Ca2VN3 in C2/c / DFT-PBEsol / atomic volume 13.9 Å³/atom
Sr2Ta2O7 in Cmcm, at 20 gigapascals / DFT-PBEsol / softest optical mode frequency at q = 0 (negative if unstable) -128.0 1/cm / relative permittivity ε_r (electronic contribution, averaged over directions) 4.750 / long-wavelength index of refraction (isotropic average) 2.179
LaH2I in P-3m1, applied [11-20]–[0001] shear of +1.8% / vdW-DF3-opt2 / elastic strain energy 0.187 meV/atom / shear stress 0.163 GPa
Sn6SSe3Te2 in Pmm2 / MS2 (remark: doubtful: it includes the strain energy of another functional's geometry) / formation enthalpy -0.33 eV atom⁻¹
LaBr2Cl in Cmcm / DFT-HSE06 / formation enthalpy -2.40 eV atom⁻¹
Ta4As3P5 in P1 / DFT-HSE06 (remark: doubtful: it includes the strain energy of another functional's geometry) / alloy formation enthalpy from the C2/m parent compounds TaAs2 and TaP2 11.92 meV/atom
La2PdCuGe2 in P-6m2 / DFT-HSE06 / atomic volume 22.8 Å³/atom
thortveitite-type Lu2Si2O7 / SevenNet-0 (machine-learned potential) / formation enthalpy -3.32 eV atom⁻¹
hexagonal Be3N2 / PBEsol+D3(BJ) / formation enthalpy -1.13 eV atom⁻¹; vs measured: formation enthalpy -571.1 kJ/mol (hexagonal, 298.15 K)
Rb2MoF4Br2 in I4/mmm / DFT-HSE06 / atomic volume 25.5 Å³/atom
ZnGaNO in Pca21 / DD-PBE0 / calculated electronic band gap 3.01 eV
Hf3V2CN4 in P3m1 / PET-OMat-S (machine-learned potential) / softest optical mode frequency at q = 0 (negative if unstable) 63.47 1/cm
CuO in P42/mmc, (100) in-plane biaxial strain of +1.5% / LDA (VWN) / calculated electronic band gap 0.00 eV
Ba2Al3Si in P-6m2 / DFT-r2SCAN (remark: doubtful) / phonon-limited electrical resistivity ρ_c at 300 K 676.6 μΩ cm
LaLuO3 in P3m1, at 12 GPa / HSE06@PBE / calculated electronic band gap 6.13 eV; vs measured: LaLuO3 (perovskite, Pnma) at ambient pressure: optical gap 5.6 eV
Cd2Zn4SeTe5 in P3m1 / DFT-r2SCAN / harmonic mean of the directional hole effective masses 0.289 m_0